orthorhombic BaGaF5 in P212121 / r2SCAN (remark: signs depend on the cell's orientation) / ions' part of the Pockels coefficient (r52) -0.57 pm/V / ions' part of the Pockels coefficient (r41) -0.32 pm/V / ions' part of the Pockels coefficient (r63) -0.11 pm/V
Cd4Al6O12S in I-43m, holes / r²SCAN + SOC (remark: The holes are so heavy that they may hop rather than move in bands, which the calculation assumes) / Seebeck coefficient at 600 K (doping 1e+18 per cm³) 920 μV/K / Seebeck coefficient at 600 K (doping 1e+19 per cm³) 722 μV/K / Seebeck coefficient at 600 K (doping 1e+20 per cm³) 524 μV/K / Seebeck coefficient at 600 K (doping 1e+21 per cm³) 325 μV/K